Simulation summary

Crystal & Symmetry & System & Method & Work function Φ [eV] \\
\hline
WCrB2 & I41md & (100) surface, 4.5 Å film & GGA-PBEsol & 4.65 \\
RhNi$_{3}$Si$_{2}$ & Pmc2$_{1}$ & (010)-oriented surface, 6.9 Å slab & GGA-PBEsol & 4.76 \\
Sc$_{5}$Co & C2/m & (100)-oriented surface, 20.3 Å slab & r2SCAN+rVV10 & 3.25 \\
Nb$_{2}$W$_{5}$ & R$\bar{3}$m & (10$\bar{1}$1)-oriented surface, 7.6 Å slab & GGA-PBEsol & 4.04 \\